First-principles data

Q: What does DFT (r2SCAN) give for Gd2Ir3Al9 (Cmcm)?
A: The per-atom electron population of the occupied Gd(5d) states is 2.5, the normalized first moment of the occupied Gd 5d projected density of states about E_F is -2.44 eV, the per-atom electron population of the occupied Gd(4f) states is 7.0, the normalized first moment of the occupied Gd 4f projected density of states about E_F is -4.98 eV, the per-atom electron population of the occupied Ir(5d) states is 8.2 and the normalized first moment of the occupied Ir 5d projected density of states about E_F is -3.17 eV.

Q: What does DFT (r2SCAN) give for Y5Ru2Bi (I4/mcm, no. 140)?
A: The per-atom electron population of the occupied Y(4d) states is 2.0, the normalized first moment of the occupied Y 4d projected density of states about E_F is -1.89 eV, the per-atom electron population of the occupied Ru(4d) states is 7.6, the normalized first moment of the occupied Ru 4d projected density of states about E_F is -1.86 eV, the per-atom electron population of the occupied Bi(6s) states is 1.6 and the normalized first moment of the occupied Bi 6s projected density of states about E_F is -11.35 eV.

Q: What does DFT (r2SCAN) give for Mg6CuAg5 (Cmmm, no. 65)?
A: The per-atom electron population of the occupied Cu(3d) states is 9.9, the normalized first moment of the occupied Cu 3d projected density of states about E_F is -3.01 eV, the per-atom electron population of the occupied Ag(4d) states is 9.9 and the normalized first moment of the occupied Ag 4d projected density of states about E_F is -5.41 eV.

Q: What does DFT (r2SCAN) give for Sc2PtAl8 (P4/mmm, no. 123)?
A: The per-atom electron population of the occupied Sc(3d) states is 2.2, the normalized first moment of the occupied Sc 3d projected density of states about E_F is -2.23 eV, the per-atom electron population of the occupied Pt(5d) states is 9.0, the normalized first moment of the occupied Pt 5d projected density of states about E_F is -5.29 eV, the per-atom electron population of the occupied Al(3p) states is 2.2 and the normalized first moment of the occupied Al 3p projected density of states about E_F is -3.87 eV.

Q: What does r²SCAN+rVV10 give for C28H20N2 (P-1, no. 2)?
A: The per-atom electron population of the occupied C(2p) states is 2.8, the centroid of the occupied C 2p PDOS (E_VBM = 0) is -5.29 eV, the per-atom electron population of the occupied H(1s) states is 0.7, the centroid of the occupied H 1s PDOS (E_VBM = 0) is -6.35 eV, the per-atom electron population of the occupied N(2p) states is 3.6 and the centroid of the occupied N 2p PDOS (E_VBM = 0) is -3.87 eV.

Task: estimate the DFT (r2SCAN) result for hexagonal BaVS3 (P6_3/mmc, no. 194).
Answer: per-atom electron population of the occupied Ba(5p) states 6.0, normalized first moment of the occupied Ba 5p projected density of states about E_F -12.93 eV, per-atom electron population of the occupied V(3d) states 3.7, normalized first moment of the occupied V 3d projected density of states about E_F -2.57 eV, per-atom electron population of the occupied S(3p) states 4.9 and normalized first moment of the occupied S 3p projected density of states about E_F -2.74 eV

Q: What does DFT (r2SCAN) give for BiAsO4 (P21/c)?
A: The per-atom electron population of the occupied As(4p) states is 1.2, the centroid of the occupied As 4p PDOS (E_VBM = 0) is -4.61 eV, the per-atom electron population of the occupied O(2p) states is 5.0 and the centroid of the occupied O 2p PDOS (E_VBM = 0) is -2.44 eV.

Q: What does r²SCAN+U give for Tl3NpI2Br6 (C2/m, no. 12)?
A: The per-atom electron population of the occupied I(5p) states is 5.2, the centroid of the occupied I 5p PDOS (E_VBM = 0) is -1.45 eV, the per-atom electron population of the occupied Br(4p) states is 5.3 and the centroid of the occupied Br 4p PDOS (E_VBM = 0) is -2.31 eV.

Task: estimate the DFT (r2SCAN) result for Y2Rh3ZnSi4 (P-4m2, no. 115).
Answer: per-atom electron population of the occupied Y(4d) states 2.1, normalized first moment of the occupied Y 4d projected density of states about E_F -2.62 eV, per-atom electron population of the occupied Rh(4d) states 8.5, normalized first moment of the occupied Rh 4d projected density of states about E_F -3.12 eV, per-atom electron population of the occupied Zn(3d) states 9.9 and normalized first moment of the occupied Zn 3d projected density of states about E_F -7.68 eV

Task: estimate the DFT (r2SCAN) result for θ-Ni2Si.
Answer: per-atom electron population of the occupied Ni(3d) states 8.9, normalized first moment of the occupied Ni 3d projected density of states about E_F -2.43 eV, per-atom electron population of the occupied Si(3p) states 3.1 and normalized first moment of the occupied Si 3p projected density of states about E_F -5.04 eV

Q: What does DFT (r2SCAN) give for ZnGa3Al4 (Pmna, no. 53)?
A: The per-atom electron population of the occupied Al(3p) states is 2.0 and the normalized first moment of the occupied Al 3p projected density of states about E_F is -4.82 eV.

Task: estimate the DFT (r2SCAN) result for Ta6WFe (I4/mmm, no. 139).
Answer: per-atom electron population of the occupied Ta(5d) states 4.0, normalized first moment of the occupied Ta 5d projected density of states about E_F -2.01 eV, per-atom electron population of the occupied W(5d) states 5.1, normalized first moment of the occupied W 5d projected density of states about E_F -2.10 eV, per-atom electron population of the occupied Fe(3d) states 6.8 and normalized first moment of the occupied Fe 3d projected density of states about E_F -1.89 eV

Task: estimate the DFT (r2SCAN) result for InAl2SnS6 (C2/c, no. 15).
Answer: per-atom electron population of the occupied Sn(5p) states 1.8, per-atom electron population of the occupied S(3p) states 4.7 and normalized first moment of the occupied S 3p projected density of states about E_F -3.65 eV

Task: estimate the DFT (r2SCAN) result for SrMg2IrGa (P4/mmm).
Answer: per-atom electron population of the occupied Ir(5d) states 8.5, normalized first moment of the occupied Ir 5d projected density of states about E_F -2.94 eV, per-atom electron population of the occupied Ga(4s) states 1.5, normalized first moment of the occupied Ga 4s projected density of states about E_F -6.48 eV, per-atom electron population of the occupied Ga(4p) states 2.9 and normalized first moment of the occupied Ga 4p projected density of states about E_F -2.55 eV

Task: estimate the DFT (r2SCAN) result for Mg4TaRh5 (P4/mmm, no. 123).
Answer: per-atom electron population of the occupied Ta(5d) states 3.8, normalized first moment of the occupied Ta 5d projected density of states about E_F -3.91 eV, per-atom electron population of the occupied Rh(4d) states 8.7 and normalized first moment of the occupied Rh 4d projected density of states about E_F -2.34 eV

Task: estimate the r²SCAN+U result for BaCu3V2O8(OH)2 (P-1, no. 2).
Answer: per-atom electron population of the occupied O(2p) states 5.0, centroid of the occupied O 2p PDOS (E_VBM = 0) -2.87 eV, per-atom electron population of the occupied H(1s) states 0.3 and centroid of the occupied H 1s PDOS (E_VBM = 0) -7.24 eV

Q: What does DFT (r2SCAN) give for La2ScPd4Sn3 (P-4m2, no. 115)?
A: The per-atom electron population of the occupied Pd(4d) states is 9.3, the normalized first moment of the occupied Pd 4d projected density of states about E_F is -3.37 eV, the per-atom electron population of the occupied Sn(5s) states is 1.4, the normalized first moment of the occupied Sn 5s projected density of states about E_F is -7.74 eV, the per-atom electron population of the occupied Sn(5p) states is 2.9 and the normalized first moment of the occupied Sn 5p projected density of states about E_F is -2.64 eV.

Q: What does r²SCAN+rVV10 give for CsTl2SbBr6 (R3, no. 146)?
A: The per-atom electron population of the occupied Cs(5p) states is 6.0, the centroid of the occupied Cs 5p PDOS (E_VBM = 0) is -7.37 eV, the per-atom electron population of the occupied Tl(6s) states is 2.0, the centroid of the occupied Tl 6s PDOS (E_VBM = 0) is -3.62 eV, the per-atom electron population of the occupied Tl(6p) states is 0.8 and the per-atom electron population of the occupied Sb(5s) states is 2.0.

Q: What does DFT (r2SCAN) give for Au10Zn2Bi (Fmmm, no. 69)?
A: The per-atom electron population of the occupied Au(5d) states is 9.8, the normalized first moment of the occupied Au 5d projected density of states about E_F is -4.32 eV, the per-atom electron population of the occupied Zn(3d) states is 10, the normalized first moment of the occupied Zn 3d projected density of states about E_F is -7.73 eV, the per-atom electron population of the occupied Bi(6s) states is 2.0 and the normalized first moment of the occupied Bi 6s projected density of states about E_F is -11.13 eV.

Q: What does r²SCAN+U give for CuFe2(P2O7)2 (P21/c)?
A: The per-atom electron population of the occupied Cu(3d) states is 9.2, the centroid of the occupied Cu 3d PDOS (E_VBM = 0) is -1.88 eV, the per-atom electron population of the occupied Fe(3d) states is 5.6, the centroid of the occupied Fe 3d PDOS (E_VBM = 0) is -6.14 eV, the per-atom electron population of the occupied P(3p) states is 1.1 and the centroid of the occupied P 3p PDOS (E_VBM = 0) is -5.81 eV.

Task: estimate the DFT (r2SCAN) result for Zr2TcRu (Fm-3m, no. 225).
Answer: per-atom electron population of the occupied Zr(4d) states 3.0, normalized first moment of the occupied Zr 4d projected density of states about E_F -2.18 eV, per-atom electron population of the occupied Tc(4d) states 6.3, normalized first moment of the occupied Tc 4d projected density of states about E_F -1.63 eV, per-atom electron population of the occupied Ru(4d) states 7.4 and normalized first moment of the occupied Ru 4d projected density of states about E_F -2.21 eV

Task: estimate the r²SCAN+rVV10 result for CdAl2Te2Se2 (P1, no. 1).
Answer: per-atom electron population of the occupied Cd(4d) states 10, centroid of the occupied Cd 4d PDOS (E_VBM = 0) -8.11 eV, per-atom electron population of the occupied Al(3p) states 1.8, per-atom electron population of the occupied Te(5s) states 1.7, centroid of the occupied Te 5s PDOS (E_VBM = 0) -10.53 eV and per-atom electron population of the occupied Te(5p) states 4.6

Q: What does r²SCAN+U give for Co2B2O5 (P-1, no. 2)?
A: The per-atom electron population of the occupied Co(3d) states is 7.2, the centroid of the occupied Co 3d PDOS (E_VBM = 0) is -2.51 eV, the per-atom electron population of the occupied B(2p) states is 1.1, the centroid of the occupied B 2p PDOS (E_VBM = 0) is -5.81 eV, the per-atom electron population of the occupied O(2p) states is 5.1 and the centroid of the occupied O 2p PDOS (E_VBM = 0) is -4.08 eV.

Task: estimate the r²SCAN+U result for KPbNpCl6 (P-31c).
Answer: per-atom electron population of the occupied Np(5f) states 4.2, centroid of the occupied Np 5f PDOS (E_VBM = 0) -0.27 eV, per-atom electron population of the occupied Cl(3p) states 5.5 and centroid of the occupied Cl 3p PDOS (E_VBM = 0) -3.14 eV

Q: What does DFT (r2SCAN) give for BiPtGaO6 (P-31c, no. 163)?
A: The per-atom electron population of the occupied Ga(4s) states is 0.5, the normalized first moment of the occupied Ga 4s projected density of states about E_F is -6.32 eV, the per-atom electron population of the occupied Ga(4p) states is 0.7, the normalized first moment of the occupied Ga 4p projected density of states about E_F is -4.66 eV, the per-atom electron population of the occupied O(2p) states is 4.9 and the normalized first moment of the occupied O 2p projected density of states about E_F is -3.48 eV.

Task: estimate the DFT (r2SCAN) result for LaMnRhSi2 (I-4m2, no. 119).
Answer: per-atom electron population of the occupied La(5d) states 2.3, normalized first moment of the occupied La 5d projected density of states about E_F -2.78 eV, per-atom electron population of the occupied La(4f) states 0.2, normalized first moment of the occupied La 4f projected density of states about E_F -2.13 eV, per-atom electron population of the occupied Mn(3d) states 5.6 and normalized first moment of the occupied Mn 3d projected density of states about E_F -2.98 eV

Task: estimate the DFT (r2SCAN) result for YRhInGa4 (P4/mmm, no. 123).
Answer: per-atom electron population of the occupied Y(4d) states 2.4, normalized first moment of the occupied Y 4d projected density of states about E_F -2.81 eV, per-atom electron population of the occupied Rh(4d) states 8.4, normalized first moment of the occupied Rh 4d projected density of states about E_F -3.06 eV, per-atom electron population of the occupied In(5s) states 1.0 and normalized first moment of the occupied In 5s projected density of states about E_F -5.98 eV

Task: estimate the r²SCAN+rVV10 result for Hf(HPO3)2 (P-3m1).
Answer: per-atom electron population of the occupied O(2p) states 5.0 and centroid of the occupied O 2p PDOS (E_VBM = 0) -2.76 eV

Task: estimate the DFT (r2SCAN) result for Ca6Mg3Al (P2_1/m, no. 11).
Answer: per-atom electron population of the occupied Al(3p) states 3.6 and normalized first moment of the occupied Al 3p projected density of states about E_F -1.11 eV

Task: estimate the DFT (r2SCAN) result for FePd4Ag (Pmmm, no. 47).
Answer: per-atom electron population of the occupied Fe(3d) states 6.4, normalized first moment of the occupied Fe 3d projected density of states about E_F -3.81 eV, per-atom electron population of the occupied Pd(4d) states 9.4, normalized first moment of the occupied Pd 4d projected density of states about E_F -2.57 eV, per-atom electron population of the occupied Ag(4d) states 9.8 and normalized first moment of the occupied Ag 4d projected density of states about E_F -4.39 eV

Q: What does DFT (r2SCAN) give for La2Zn15Al2 (R-3m)?
A: The per-atom electron population of the occupied Al(3p) states is 3.2 and the normalized first moment of the occupied Al 3p projected density of states about E_F is -3.98 eV.

Task: estimate the r²SCAN+U result for Sr2CoTeO6 (P-1, no. 2).
Answer: per-atom electron population of the occupied Co(3d) states 7.2, centroid of the occupied Co 3d PDOS (E_VBM = 0) -2.62 eV, per-atom electron population of the occupied Te(5s) states 0.7, centroid of the occupied Te 5s PDOS (E_VBM = 0) -9.83 eV, per-atom electron population of the occupied Te(5p) states 1.2 and centroid of the occupied Te 5p PDOS (E_VBM = 0) -5.93 eV